Calculated properties

compound & symmetry & case & method & remark & substitution energy [eV] \\
\hline
YGa2Sb & P4/mmm & Sn substituting for Sb, 1 in 8 & r2SCAN+SOC & doubtful: it includes the strain energy of another functional's geometry & 0.1 \\
Heusler TiCo2Al & Fm-3m & Cr substituting for Ti, 1 in 8 & PET-OMat-S (machine-learned potential) & - & 1.6 \\
AgTaF$_{6}$ & P4$_{2}$/mcm & F-site Br (Br$_\text{F}$) (site 1 of 2), 1 in 24 & HSE06 hybrid DFT & doubtful: it includes the strain energy of another functional's geometry & 2.9 \\
Mg$_{2}$Pt$_{6}$B & Fm$\bar{3}$m & Mg-site Cd (Cd$_\text{Mg}$), 1 in 8 & HSE06 hybrid DFT & - & 1.4 \\
infinite-layer CaCuO$_{2}$ & - & O-site Cl (Cl$_\text{O}$), 1 in 16 & DFT-LDA & doubtful: it includes the strain energy of another functional's geometry & 2.3 \\
1T-HfSe$_{2}$ & - & Hf-site Sb (Sb$_\text{Hf}$), 1 in 9 & HSE06+D3(BJ) & doubtful: it includes the strain energy of another functional's geometry & 4.5 \\
Ag2ZnSnTe4 & I-42m & Cd substituting for Zn, 1 in 4 & LAK & doubtful: it includes the strain energy of another functional's geometry & -0.1 \\
Sc5Sn3 & P63/mcm & Bi substituting for Sn, 1 in 12 & r2SCAN+SOC & doubtful: it includes the strain energy of another functional's geometry & 0.2 \\
Zr2TaSiC4 & P3m1 & Ga substituting for Si, 1 in 4 & r2SCAN meta-GGA & - & 0.0 \\
alpha-SrSiO3 & C2/c & H substituting for O (site 4 of 5), 1 in 18 & r2SCAN+D3(BJ)-ATM & doubtful: it includes the strain energy of another functional's geometry & 7.4 \\
orthorhombic Ga$_{2}$Se$_{3}$ & - & Ga-site Al (Al$_\text{Ga}$), 1 in 18 & HSE06 hybrid DFT & - & -0.7 \\
BaCu$_{2}$InS$_{4}$ & I$\bar{4}$2m & In-site Ga (Ga$_\text{In}$), 1 in 4 & HSE06 hybrid DFT & - & -0.4 \\